First-principles data

formula  symmetry  method  shear modulus μ [GPa]  E [GPa]
ThTa2O7  Imma  r²SCAN+rVV10  104  257
Cr2GaC MAX phase  -  LDA  137  339